DFT results

Task: estimate the ωB97M-V/SMD//B3LYP-D4 result for the first transition state in the aqueous cleavage of the Si-F bond of Si(OH)3-F by OH⁻ (no further explicit waters, etchant at 1 mol/L, associative path; at this point: Si-O forms and H transfer).
Answer: Wiberg index of the scissile Si–F bond to the leaving group 0.60, IAO net charge q(Si) of the central atom 1.98 e, IAO atomic charge on the departing F atom -0.60 e and Wiberg index of the developing Si···O bond 0.11